We ran SOGGA on a Co-on-Rh substitution (Co_Rh) (site 1 of 2) in NiRh4Ca2B4 (Fmmm, #69) (site fraction 1/12) (remark: doubtful: it includes the strain energy of another functional's geometry) and found that its substitution energy is 0.77 eV.
We ran r²SCAN on Rb2WClI4Br (I4mm) and found that its computed band gap is 0.00 eV.
We ran optB88-vdW on a (001) slab of Co3FeGe (Cmcm, #63) (5.9 Å thick film) (remark: doubtful: it includes the strain energy of another functional's geometry) and found that its surface energy is 2.09 J/m2.
When neutral antisite Cd on the Zn sublattice (Cd_Zn) in Zn2CdSTe2 (C222, #21) (24-atom supercell, referenced to the pure elements) is calculated with r²SCAN, the defect formation energy is -0.09 eV.
We ran GGA-PBEsol on a slab model of the (010) surface of Al4AuPtBa2 (around 8 Å in thickness, indices relative to the ordered structure's axes, outermost Al exchanged for In) and found that its work function is 3.70 eV.
We ran MACE-MPA-0 (machine-learned potential) on Al5Ni (P-3m1, #164) and found that its elastic constant C44 is 34.79 GPa, its Poisson's ratio (Hill average) is 0.342, its longitudinal speed of sound in a polycrystal is 6.155 km/s, its transverse speed of sound in a polycrystal is 3.018 km/s and its elastic Debye temperature is 407.7 K.
We ran r²SCAN on a Ge-on-C substitution (Ge_C) (site 1 of 2) in Nb5Ta5C2N3 (P3m1, #156) (16.7% Ge substitution) and found that its density of states within about 0.4 eV of the Fermi level is 0.393 states/eV per atom.
When the (11-20) surface of CoPdNi4 (P3m1) (7.6 Å film) is calculated with GGA-PBEsol, the net moment is 0.81 μB/atom.
When a 2D slab of NiCo3O8 (R-3m, #166) (N = 2 layers) is calculated with rVV10, the cleavage energy is 0.46 J/m2.
When MnTiO4 (P2/c, #13) is calculated with SevenNet-0 (machine-learned potential) (remark: not the ground state), the bulk modulus is 186 GPa.
We ran HSE12s on a Co-on-Pt substitution (Co_Pt) (site 2 of 2) in Pt3Si (Pnma, #62) (site fraction 1/24) and found that its density of states within about 0.4 eV of the Fermi level is 0.227 states/eV per atom, its spin polarisation near the Fermi level is -0.97 %, its net spin moment of the cell is 1.959 μB and its largest spin moment on one atom is 2.028 μB.
When RhCoRu2Ni2 (Cm) is calculated with r2SCAN+rVV10 (remark: doubtful: it includes the strain energy of another functional's geometry), the energy of mixing from RhCo3Ni2 and RhRu3Ni2 in the Amm2 structure is 32.95 meV/atom.
When a neutral In monovacancy (V_In) (site 2 of 3) in In6Ag6Ba (C2/m, #12) (26-atom supercell, referenced to the pure elements) is calculated with GGA-PBEsol, the defect formation energy is 1.32 eV.
When a Sr-on-Ca substitution (Sr_Ca) in Bi2Pd4Ca (P4_2/mnm, #136) (site fraction 1/4) is calculated with GGA-PBEsol, the substitution energy is -0.12 eV.
When a neutral Ta monovacancy (V_Ta) (9-fold site) in Ta2Si (ditantalum silicide) (Pnma, #62) (24-atom host supercell, Si-rich regime) is calculated with HSE (remark: doubtful: it includes the strain energy of another functional's geometry), the defect formation energy is 3.02 eV.
When a neutral Te interstitial (Te_i) in Sc7As2Te2 (Imm2, #44) (33-atom supercell) is calculated with HSE (remark: doubtful: the average over energy may be far from the value at the Fermi level itself, and can even change the other way), the density of states within about 0.4 eV of the Fermi level is 0.504 states/eV per atom.
When a neutral V vacancy (6-fold site) in WVS3Te (P3m1) (36-atom cell) is calculated with PBEsol+DMFT, the largest lasting moment of a d shell in the paramagnet is 0.737 μB and the largest instantaneous moment of a d shell is 1.955 μB.
When SnMn2Mg3Br18 (P-1, #2) is calculated with HSE (remark: doubtful: it includes the strain energy of another functional's geometry), the energy of mixing from MgSnBr6 and MgMnBr6 in the R-3 structure is 3.092 meV/atom.
When a (10-10) slab of Al3Ni2IrY3 (P-62m, #189) (6.0 Å thick film) is calculated with HSE, the computed band gap is 0.00 eV.
When Ga2V8C3N3 (P-3m1, #164) is calculated with MS-PBEl, the density of states within about 0.4 eV of the Fermi level is 0.608 states/eV per atom.
When a (010) slab of FeNb8 (Fmmm, #69) (14.5 Å thick film) is calculated with MACE-MPA-0 (machine-learned potential), the surface energy is 2.22 J/m2.
When a Pb-on-Ga substitution (Pb_Ga) in GaZn3Ca (I4mm, #107) (site fraction 1/5) is calculated with r2SCAN+SOC, the substitution energy is 0.41 eV.
We ran r2SCAN+D3(BJ)-ATM on the (11-20) surface of Sc2AsS (R-3m) (5.6 Å film) and found that its work function is 3.60 eV.
We ran HSE on a Pb-on-Si substitution (Pb_Si) (5-fold site) in Cu4CaSi3 (P4/mmm, #123) (site fraction 1/12) and found that its density of states within about 0.4 eV of the Fermi level is 0.272 states/eV per atom.